DFT results

Ti6Ga2C (space group P-62m), Nb at the Ti position (14-fold site), 1 in 18 by PBEsol -> substitutional energy 0.33 eV
TiZn (space group P4/mmm), Mn at the Ti position, 1 in 16 by r2SCAN -> substitutional energy -0.89 eV
Ba4HfO6 (space group R-3c), Sr at the Ba position (6-fold site), 1 in 16 by r²SCAN+D3(BJ) -> substitutional energy -0.66 eV
Hf2NbC3 (space group P-3m1), Ti at the Nb position, 1 in 4 by MACE-MPA-0 (machine-learned potential) -> substitutional energy -0.44 eV
SrInB2O6 (space group R-3), Si at the B position, 1 in 8 by HSE06 (remark: doubtful: it includes the strain energy of another functional's geometry) -> substitutional energy -2.29 eV
Na2TlInS4 (space group P2/m), As substituting for S (next to 2 In, 3 Na and 1 Tl), 1 in 16 by r²SCAN+D3(BJ)+SOC -> substitutional energy 2.67 eV
GaAl4As2Sb3 (space group I-4m2), Cd at the Ga position, 1 in 5 by HSE06 -> substitutional energy 1.02 eV
AsS2 (space group P21), vanadium at the As position (site 3 of 4), 1 in 8 by r²SCAN-L (remark: doubtful: it includes the strain energy of another functional's geometry) -> substitutional energy -1.18 eV
Ta2NbVN4 (space group P-6m2), Fe substituting for V, 1 in 4 by BEEF-vdW -> substitutional energy 2.77 eV
La2Pd4AuSb3 (space group C222), Cd at the Sb position (4-fold site), 1 in 9 by HSE06 -> substitutional energy 1.10 eV
ScSnO2 (space group R-3m), Mn at the Sn position, 1 in 7 by r2SCAN (remark: doubtful) -> substitutional energy -1.03 eV
Co2HfSi2 (space group I4/mmm), Ag at the Co position, 1 in 10 by r2SCAN -> substitutional energy 2.64 eV
Pt2NiZn (space group P4/mmm), Ag at the Ni position, 1 in 8 by MACE-MPA-0 (machine-learned potential) -> substitutional energy 0.44 eV
ScPt2Si2 (space group P4/nmm), Ni substituting for Si (4-fold site), 1 in 16 by PBEsol (remark: doubtful) -> substitutional energy 0.80 eV
filled skutterudite LaRu4As12, Sn at the As position, 1 in 24 by r2SCAN -> substitutional energy 1.16 eV
Cu2Te2O5Cl2 (space group P-4), Br at the Cl position, 1 in 8 by r2SCAN (remark: not the ground state) -> substitutional energy 0.34 eV
Cu2HgSnTe4 (space group I-42m), Br at the Te position, 1 in 16 by SOGGA (remark: doubtful: it includes the strain energy of another functional's geometry) -> substitutional energy -0.06 eV
PdNi2Ge2 (space group P1), In at the Pd position (12-fold site), 1 in 6 by r²SCAN+SOC (remark: doubtful: it includes the strain energy of another functional's geometry) -> substitutional energy 1.56 eV
Pd2P (space group Fm-3m), Zn at the Pd position, 1 in 16 by r²SCAN+SOC (remark: doubtful) -> substitutional energy 0.50 eV
Cs4HClBr2 (space group P2/m), I at the Br position (site 2 of 2), 1 in 8 by PBEsol -> substitutional energy 0.43 eV
fluorite-type PtSn2 (space group Fm-3m), Cd at the Pt position, 1 in 8 by LDA (remark: doubtful) -> substitutional energy 2.18 eV
LiNbO3-type MgTiO3 (space group R3c), Ge substituting for Mg, 1 in 8 by TM (remark: doubtful: it includes the strain energy of another functional's geometry) -> substitutional energy 4.63 eV
ZrTi2Al5 (space group I4/mmm), Ge at the Al position (next to 8 Al and 4 Zr), 1 in 25 by PBEsol -> substitutional energy -0.03 eV
TlCuPSe3 (space group P21/c), Mg at the Tl position, 1 in 8 by r²SCAN+rVV10 (remark: doubtful: a missing or small moment may come from starting with too little spin, or none) -> substitutional energy 0.98 eV